Computed values

Formula	Space group	System	Theory	Remark	Result
Au4Ag2Li3	C2/m	-	PBEsol	-	formation energy -0.34 eV/atom
Co3Ir2(110) slab	No. 139	7.5 Å film	HSE06	doubtful	work function 4.77 eV
Al3Ca3Sn2Zn	No. 157	neutral native Zn interstitial (Zn_i), 27-atom cell	r2SCAN	-	density of states within about 0.4 eV of the Fermi level 0.320 states/eV per atom
AgIn	P6/mmm	-	PBEsol	-	density of states within about 0.2 eV of the Fermi level 0.379 states/eV per atom
Ag2SeSrTe	No. 156	neutral Sr-site vacancy (V_Sr), 30-atom cell	PBEsol	-	largest spin moment on one atom 0.003 μB
Cu2HgS3SiTe	No. 8	Sb incorporated on the Si sublattice (Sb_Si), 1 in 4	LDA	doubtful: it includes the strain energy of another functional's geometry	substitution energy 1.76 eV
Ba2SrB2O6	C2/m	-	AM05	-	calculated widest gap near the Fermi level 3.699 eV; calculated gap between filled and empty levels 3.699 eV
Nb5PtRu6(001) slab	No. 71	19.0 Å film	PBEsol	-	density of states within about 0.2 eV of the Fermi level 0.713 states/eV per atom
NaSSeY(11-20) slab	No. 160	8.0 Å film	HISS	-	calculated smallest direct gap 3.576 eV
CsRbBr2F12	R-3m	-	TM	doubtful: it includes the strain energy of another functional's geometry	energy of mixing from CsBrF6 and RbBrF6 in the R-3m structure 1.521 meV/atom
ordered Ta0.75Nb0.25Ir2	No. 1	-	OFR2	doubtful: it includes the strain energy of another functional's geometry	formation energy -0.60 eV/atom
Ta4NbFe	C2/m	-	HSE12s	-	calculated band gap 0.00 eV